Computed values

- hexagonal LaRh<sub>3</sub>Ga<sub>2</sub> (space group #191): r2SCAN meta-GGA formation energy per atom -0.87 eV per atom
- orthorhombic La<sub>11</sub>Zn<sub>4</sub>In<sub>9</sub> (space group #65): r2SCAN meta-GGA formation energy per atom -0.56 eV per atom
- orthorhombic Fr<sub>2</sub>TiS<sub>3</sub> (space group #63): r2SCAN+rVV10 formation energy per atom -1.61 eV per atom
- monoclinic Cu<sub>2</sub>Br<sub>3</sub>F (space group #12): r2SCAN+rVV10 formation energy per atom -0.70 eV per atom
- tetragonal K<sub>4</sub>PaPu<sub>3</sub>O<sub>12</sub> (space group #139): r2SCAN meta-GGA formation energy per atom -2.91 eV per atom
- ScHf5Fe4 (space group P4/mmm): r2SCAN meta-GGA formation energy per atom -0.07 eV per atom
- rhombohedral Sc<sub>4</sub>RhAgGa<sub>2</sub> (space group #166): r2SCAN meta-GGA formation energy per atom -0.66 eV per atom
- tetragonal ordered KMgAs<sub>0.5</sub>P<sub>0.5</sub> (space group #99): r2SCAN+rVV10 formation energy per atom -0.83 eV per atom
- hexagonal Rb<sub>6</sub>HgO<sub>4</sub> (space group #186): r2SCAN meta-GGA formation energy per atom -1.05 eV per atom
- trigonal V<sub>4</sub>Mo<sub>2</sub>Ru<sub>3</sub> (space group #164): r2SCAN meta-GGA formation energy per atom -0.21 eV per atom
- monoclinic Nb<sub>2</sub>Cr<sub>3</sub>B<sub>4</sub> (space group #14): r2SCAN meta-GGA formation energy per atom -0.58 eV per atom
- orthorhombic CrIr<sub>5</sub> (space group #65): r2SCAN meta-GGA formation energy per atom -0.15 eV per atom
- triclinic FrSb<sub>2</sub>Se<sub>4</sub> (space group #2): r2SCAN+rVV10 formation energy per atom -0.59 eV per atom
- TiNiPtZn (space group I-4m2): r2SCAN meta-GGA formation energy per atom -0.67 eV per atom
- orthorhombic Co<sub>5</sub>Ga (space group #65): r2SCAN meta-GGA formation energy per atom -0.04 eV per atom
- triclinic RbPH<sub>2</sub>Cl<sub>8</sub> (space group #2): r2SCAN+rVV10 formation energy per atom -1.00 eV per atom
- hexagonal Y<sub>3</sub>Mg<sub>3</sub>CuAuGa (space group #174): r2SCAN meta-GGA formation energy per atom -0.51 eV per atom
- monoclinic K<sub>2</sub>CdPuS<sub>4</sub> (space group #10): r2SCAN+rVV10 formation energy per atom -1.47 eV per atom
- orthorhombic Sc<sub>4</sub>NiTe (space group #62): r2SCAN meta-GGA formation energy per atom -0.63 eV per atom
- Mg2Au4ZnGe (space group R-3m): r2SCAN meta-GGA formation energy per atom -0.31 eV per atom
- monoclinic CsMnO<sub>2</sub> (space group #15): r2SCAN+U formation energy per atom -1.86 eV per atom
- monoclinic C<sub>12</sub>H<sub>12</sub>CdN<sub>10</sub>O<sub>2</sub> (space group #14): r2SCAN+rVV10 formation energy per atom -0.10 eV per atom
- orthorhombic ZrPtZn (space group #63): r2SCAN meta-GGA formation energy per atom -0.91 eV per atom
- rhombohedral CeAm<sub>3</sub>O<sub>8</sub> (space group #166): r2SCAN meta-GGA formation energy per atom -3.24 eV per atom
- monoclinic CaY<sub>2</sub>Zr<sub>3</sub>N<sub>6</sub> (space group #12): r2SCAN meta-GGA formation energy per atom -1.91 eV per atom
- tetragonal KAuS<sub>2</sub> (space group #127): r2SCAN+rVV10 formation energy per atom -0.69 eV per atom
- orthorhombic CaY<sub>2</sub>Ge<sub>4</sub>O<sub>12</sub> (space group #67): r2SCAN meta-GGA formation energy per atom -2.60 eV per atom
- orthorhombic La<sub>2</sub>Cu<sub>4</sub>Al<sub>5</sub> (space group #69): r2SCAN meta-GGA formation energy per atom -0.39 eV per atom
- hexagonal ordered W<sub>0.75</sub>Mo<sub>0.25</sub>Se<sub>0.5</sub>S<sub>1.5</sub> (space group #187): r2SCAN+rVV10 formation energy per atom -0.85 eV per atom
- monoclinic Sr<sub>3</sub>Mg<sub>2</sub>Zn<sub>4</sub> (space group #12): r2SCAN meta-GGA formation energy per atom -0.16 eV per atom
- monoclinic HgTi<sub>2</sub>I<sub>6</sub> (space group #12): r2SCAN+U+rVV10 formation energy per atom -0.75 eV per atom
- rhombohedral Ca<sub>2</sub>HgOsO<sub>6</sub> (space group #146): r2SCAN meta-GGA formation energy per atom -1.86 eV per atom